Calculated properties

acac adsorbed on Co/Si-terminated CoSi(100), acac: acetylacetonate by rev-vdW-DF2 (remark: this method missed its lab check) -> formation energy (against CH4(g), H2O(g) and H2(g)) 3.60 eV
amorphous SiO2 with 4.1 OH/nm², MoO2Cl2 adsorbed on a full inhibitor layer of pyridine (bound by pyridine → pyridine*; 2.1 per nm²), 1.45 nm² supercell by transition-state theory on optB88-vdW//r2SCAN+rVV10 (remark: not checked against measurements; one patch of a glass that a learned potential made; the slab has a lower form; with estimated vibrations) -> Arrhenius activation energy of molecular desorption (400 °C) 1.02 eV, log10 of the rate constant of molecular desorption in s⁻¹ (250 °C) 7.4, log10 of the rate constant of molecular desorption in s⁻¹ (400 °C) 9.6, log10 of the rate constant of molecular desorption in s⁻¹ (550 °C) 11.0
gas-phase reaction cyclo[CH(CH2CH3)CH2CH2CH2CH2CH2] → cyclo[CH(CH2CH3)CH2CH2CH2CHCH] + H2 by CCSD(T)//PBE0-D3(BJ) (remark: not checked against measurements) -> reaction enthalpy at 298 K 120.3 kJ/mol
clean NiAl(110), Ta atom (bonded to 5 F, and to Ni of the surface) of intact adsorbed TaF5, θ = 1.08 nm⁻² by r2SCAN ΔSCF on r2SCAN+rVV10 geometries (remark: its lab check passed, but had no case like this; its calibration, in a metal, may not carry over; less sure for a transition metal in a compound) -> core-level Ta 4f7/2 binding energy (from the Fermi level, calibrated to one measured line) 25.83 eV
Ta (110), bare, reaction BuSH → SH* + C4H9* (BuSH = butanethiol), 1.23 nm² supercell by optB88-vdW//r2SCAN+rVV10 (remark: not checked against measurements) -> reaction energy (from the separated reactants to the adsorbed products, with the surface annealed) -3.49 eV
formation of cyclo[CH2CHCHCHCH2CHCHCH]* and H* from cyclo[CH2CH2CHCHCH2CHCHCH]* on the Rh(111) facet by r2SCAN+rVV10//rev-vdW-DF2 (remark: not checked against measurements; the slab's lower magnetic state isn't used) -> reaction energy (each species adsorbed separately) -0.50 eV
orthorhombic antipolar polymorph of HfO2 with Pbca symmetry, in-plane lattice fixed to the polar phase's (001) plane at +3% biaxial strain, most stable orientation of this phase by HSE06 on r2SCAN+rVV10 geometries (remark: not checked against measurements) -> highest filled level relative to the polar Pca21 film's (aligned at the anions) -0.04 eV, lowest empty level relative to the polar Pca21 film's (aligned at the anions) -0.37 eV
an N dangling bond (backed by two Al and one Ga) near the interface of Si3N4 on the polar faces of Al0.25Ga0.75N, 0.8 Å into the Al0.25Ga0.75N from interface 2, the N face, (000-1), of Al0.25Ga0.75N against Si3N4, total charge 0, reaction: N-H + H′2 → N-H′ + HH′ by DFT-r2SCAN (remark: one path at one site in one model; an end point may not be fully relaxed; more than one step, with one saddle converged; the path dips below its end; only H's modes are counted; not checked against measurements) -> zero-point correction to the forward barrier (with hydrogen) -0.151 eV, zero-point correction to the forward barrier (with deuterium) -0.107 eV, zero-point correction to the reverse barrier (with hydrogen) -0.151 eV, zero-point correction to the reverse barrier (with deuterium) -0.107 eV, zero-point correction to the reaction energy (with hydrogen) 0.000 eV, zero-point correction to the reaction energy (with deuterium) 0.000 eV
bare GaN(10-10), O atom (in C2H3O2; bonded to C, and to Ga of the surface; one of 2 alike) of reacted acetic acid (split into C2H3O2 (on Ga) and H (on N)), coverage 1.01 per nm² by HSE06 ΔSCF on r2SCAN+rVV10 geometries (remark: not checked against measurements; other products may be lower) -> core-level O 1s binding-energy shift (relative to O bonded to C in gaseous AcOH) -0.73 eV
zinc-blende GaP (space group F-43m), vacancy of Ga next to interstitial H, in its lowest form at each charge by DFT-HSE06 (remark: not checked against measurements) -> transition level above valence band (-1/-2) 0.79 eV, pressure coefficient of the transition level's height above the valence band (-1/-2) -15 meV/GPa, pressure coefficient of the transition level's depth below the conduction band (-1/-2) -5 meV/GPa
amorphous organosilicate dielectric (SiCOH) averaging 0.67 methyl groups per silicon atom (simulated as Si27C18O45H54), one Ne atom, at the bottleneck of one simulation cell, centered 1.91 Å from the nearest atom of the unperturbed glass, shortest guest–host contact Ne···H 2.45 Å by transition-state theory on r2SCAN+rVV10 (remark: not checked against measurements; the glass is a bond-switching model; a lower path may be missing; uncertain by an order of magnitude or more; a real film may be far more permeable) -> log10 of the permeability in mol/(m s Pa) (that cell's, dilute gas, 25 °C) -13.0, log10 of the permeability in mol/(m s Pa) (that cell's, dilute gas, 200 °C) -12.9, log10 of the permeability in mol/(m s Pa) (that cell's, dilute gas, 400 °C) -12.9
gaseous InCl2(NHtBu)⁻, doublet, anion of: (tert-butylamido)dichloroindium by ωB97X-D3(BJ) -> shortest In-Cl distance (center to ligand) 2.457 Å, longest In-Cl distance (center to ligand) 2.475 Å, In-N distance 2.096 Å, Cl-In-Cl angle 108 degrees, smallest Cl-In-N angle 101 degrees, largest Cl-In-N angle 111 degrees